formula  system  theory  remark  forward energy barrier [eV]  reaction energy [eV]
an O vacancy near the interface of SiO2 on Si0.5Ge0.5(001) strained to Si  5.7 Å into the amorphous SiO2 from interface 1, total charge 0, reaction: Si-Si + H2 → Si-H + H-Si  HSE06  one path at one site in one model; the reactants have a lower arrangement; not checked against measurements  1.71  -1.82